Crystal  System  Functional  Remark  VBM depth below vacuum [eV]
Sn3S2Se4  Sn_Se^× (site 2 of 2) in a sheet, 27-atom cell  HSE06  doubtful  5.58